- AgPtAsO6 [P-31c]: r2SCAN meta-GGA product of resistivity and electron mean free path along the least favourable axis 135 ×10⁻¹⁶ Ω m²